Simulation summary

Task: estimate the HSE06 with spin-orbit coupling where it matters, over all directions result for Ge2As2Se5 in P-3m1.
Answer: electron band mass 0.30 mₑ